r²SCAN gives Au$_{3}$Pd (I4/mmm, No. 139) a computed energy gap including spin-orbit interaction of 0.00 eV.
r²SCAN predicts that Bi$_{4}$Pd$_{5}$Mg$_{4}$ (R3m, No. 160) has a computed energy gap including spin-orbit interaction of 0.00 eV.